Simulation summary

Compound  Case  Functional  Remark  Combined formation (lowest) and long-range migration energy, E_f + E_b, in the +1 charge state [eV]
interstitial H in amorphous InGaZnO4 of low density (5.53 g/cm³)  168-atom sample no. 1, Fermi level at the conduction band minimum, against ½H2  r2SCAN meta-GGA  a learned potential made the glass; the activation energy is too high, to judge by measurements  0.17